Computed values

| compound | space group | system | functional | result | experimental value |
|---|---|---|---|---|---|
| Mo2TiPtSe8 | #10 | P = 2 GPa | r²SCAN+rVV10 | lattice constant a 6.145 Å; lattice constant b 3.469 Å; lattice constant c 11.58 Å; density 7.174 g/cm³; mean distance to the nearest neighbour 2.528 Å; mean distance from the Mo site to its 6 nearest neighbours 2.543 Å | - |
| CoN | F-43m | - | DFT-r2SCAN | lattice constant a 4.220 Å; density 6.448 g/cm³; mean distance to the nearest neighbour 1.827 Å; shortest distance from Co to another atom 1.827 Å | a = 4.297 Å (zincblende) |
| NbCrMo2C2N2 | #164 | +1.5% [11-20] uniaxial strain | DFT-r2SCAN | lattice constant a 2.872 Å; lattice constant c 22.35 Å; density 8.015 g/cm³; mean distance to the nearest neighbour 2.137 Å; shortest distance from N to its first shell of neighbours 2.081 Å; longest distance from N to its first shell of neighbours 2.222 Å | - |
| HfRuRhIn | #215 | +3% (111) biaxial strain | DFT-r2SCAN | lattice constant a 6.506 Å; density 12.01 g/cm³; mean distance to the nearest neighbour 2.718 Å; shortest distance from Ru to its first shell of neighbours 2.690 Å; longest distance from Ru to its first shell of neighbours 2.843 Å; strain normal to the (111) plane -1.865 % | - |